Simulation summary

crystal; space group; method; result; observed
tetragonal Nb₆MoPt; I4/mmm, no. 139; DFT (r2SCAN); electronic density of states N(E_F) with SO coupling 0.77 per eV per atom; -
CsNiF3; R-3m; r2SCAN+U; total magnetic moment per atom 0.00 μB/atom; CsNiF3 (phase not stated): saturation moment per atom 0.12 μB (4.2 K, not the form ordering near 2.7 K)